When Hg4BeTe5 (I-4) is calculated with r²SCAN+rVV10, the density is 7.60 g/cm^3, the E_compound − E_competing phases is 10 meV/atom and the crystal binding energy relative to isolated atoms is 2.15 eV/atom.
When Sb3AsS6 (Pmc21) is calculated with r²SCAN+rVV10, the E_form is -0.26 eV/atom.
As measured, RuSi (phase not stated) has a formation enthalpy of -15.9 kcal/mol (298 K). We ran r2SCAN meta-GGA on B2 ruthenium monosilicide and found that its E_form is -0.65 eV/atom.
We ran r²SCAN+rVV10 on a (100)-oriented surface of dysprosium aluminate perovskite (remark: about 0.4 eV less on a face of like energy; 4f levels left out) and found that its semilocal EA is 0.85 eV and its E_vac − E_VBM (semilocal DFT) is 7.21 eV.